Computed values

- rhombohedral zinc fluorozirconate (ZnZrF6) (space group R-3, #148): mBEEF atomic volume 16.3 Å^3/atom
- hexagonal AuCeGe (space group P6_3mc, #186), (11-20) in-plane biaxial strain of -2.4%: r2SCAN theoretical band gap 0.00 eV
- trigonal SnMgCl6 (space group P312, #149): PBEsol E_form -1.26 eV atom⁻¹
- orthorhombic Pt14MoV (space group Imm2, #44): PET-OMat-S (machine-learned potential) atomic volume 15.5 Å^3/atom